Calculated properties

formula	space group	case	method	result
ordered Mg₀.₅Zn₀.₅La	No. 225	-	GGA-PBEsol	energy of formation -0.1 eV per atom
SrPd₃Cu₂	No. 191	-	BEEF-vdW	density of states within about 0.4 eV of the Fermi level 0.465 states/eV per atom
BaZnIn₄	No. 11	Ba-site Eu, substitution level 1/4	GGA-PBEsol	density of states within about 0.4 eV of the Fermi level 0.549 states/eV per atom; spin polarisation near the Fermi level 28.04 %; net spin moment of the cell 6.931 μB; largest spin moment on one atom 6.858 μB
Mg₇YZn₅	No. 8	neutral Zn-on-Mg antisite (next to 7 Mg, 1 Y and 6 Zn), 26-atom supercell, referenced to the pure elements	r²SCAN	defect formation energy 0.2 eV